DFT results

K$_7$BaFe$_8$Se$_8$S$_8$ in P-4m2 by r²SCAN+rVV10 → volume 23.6 Å³ per atom
TaVRu$_2$ intermetallic in Fm-3m by r2SCAN → formation energy -0.35 eV per atom
MoMn intermetallic in Fd-3m, (100) surface plane by PBEsol → work function 3.88 eV
lithium niobium oxide Li$_4$NbO$_5$ in P-1 by HSE06 → volume 9.4 Å³ per atom
iron palladium zinc phosphide FePd$_2$ZnP in P4/nmm, (112) surface plane by r2SCAN → surface energy 1.12 J/m²
Be4Al4C5 in P-3m1, (0001) surface by r2SCAN → ionization potential 3.70 eV
barium molybdenum arsenide Ba$_3$Mo$_2$As$_4$ in Cm by r2SCAN → density 5.52 g/cm³, energy above competing phases 72 meV/atom, cohesive energy 4.11 eV/atom, states at Fermi level 0.17 per eV per atom
calcium manganese bismuth nitride Ca$_{38}$Mn$_7$Bi$_{15}$N$_{15}$ in C2/m by r²SCAN+rVV10 → density 5.35 g/cm³, energy above competing phases 28 meV/atom, cohesive energy 4.02 eV/atom
HgReO3 in P21/m by r²SCAN+rVV10 (remark: the magnetic order is undecided) → largest atomic moment 0.15 μB, magnetisation 0.06 T, size of the spin polarisation at Fermi level 47 %
YNbF6 in C2/m by r2SCAN → formation energy -3.72 eV per atom
Y$_2$MgCrC$_2$N$_2$ in P6$_3$/mmc by PBEsol → net magnetic moment 0.00 μB per atom
Fe$_9$Pd$_9$Pt$_8$ intermetallic in P4/m by r2SCAN → largest atomic moment 3.40 μB, magnetisation 1.10 T, size of the spin polarisation at Fermi level 45 %, lead of parallel spins over the best other order 44 meV per magnetic atom
GeSiON$_2$ in Cm by r2SCAN → shear modulus 83 GPa, Young's modulus 202 GPa
lanthanum nickel tin sulfide La$_2$NiSnS$_6$ in Cc by r²SCAN+rVV10 → net magnetic moment 0.00 μB per atom
LaHfFe$_2$ intermetallic in Pmm2 by r2SCAN → formation energy 0.02 eV per atom
zirconium(IV) oxide in C2/c, without spin polarization by r2SCAN → formation energy -3.58 eV per atom [measured: ZrO2 (phase not stated): formation enthalpy -1090 kJ/mol (298 K)]
TeO in P1 by r²SCAN+rVV10 → volume 21.3 Å³ per atom
BeB$_2$O$_4$ in R-3 by PBEsol → volume 7.1 Å³ per atom
tantalum molybdenum oxide TaMoO in C2 by r2SCAN (remark: the magnetic order is undecided) → largest atomic moment 0.34 μB, magnetisation 0.01 T, size of the spin polarisation at Fermi level 6 %, lead of parallel spins over the best other order 0.0 meV per magnetic atom
CoS in P63mc by r2SCAN → shear modulus 33 GPa, Young's modulus 86 GPa
Sc2TiN2 in P21/m by r2SCAN → density 4.22 g/cm³, cohesive energy 6.14 eV/atom, states at Fermi level 0.369 per eV per atom
Ga$_2$O(CN$_2$)$_2$ in P4$_2$/mnm by r²SCAN+rVV10 → volume 13.9 Å³ per atom
Y4FeAs4O in P21/m by r²SCAN+rVV10 (remark: the magnetic order is undecided) → largest atomic moment 3.01 μB, magnetisation 0.00 T, size of the spin polarisation at Fermi level 0.00 %, lead of parallel spins over the best other order -63 meV per magnetic atom
Ag4(SeO3)Se in P213, no spin by HSE06 → theoretical band gap 1.24 eV
NbAsS$_5$ in C2/m by r²SCAN+rVV10 → volume 21.5 Å³ per atom
Si$_2$O$_3$S in P2$_1$ by HSE06 → theoretical band gap 6.18 eV
rubidium vanadium oxide RbVO$_2$ in Ima2 by r²SCAN+U → lead of the best altermagnetic order over the best other -14.6 meV per magnetic atom
Na4Li7Cu3SnTe9 in C2221 by HSEsol → theoretical band gap 1.05 eV
CuGa$_2$AsSe$_2$ in I-4m2 by AFQMC on cohesion (with the RPA's size correction) → cohesive energy by AFQMC 3.49 eV per atom, share of the cohesive energy that comes from correlation 47 %
Mo2NiPt3 in Cm by r2SCAN → formation energy -0.30 eV per atom
Al(PF6)3 in R32 by r²SCAN+rVV10 → net magnetic moment 0.00 μB per atom
FeSnO(BO3) in Pnma, orthorhombic by r²SCAN+U+rVV10 → bulk modulus 88 GPa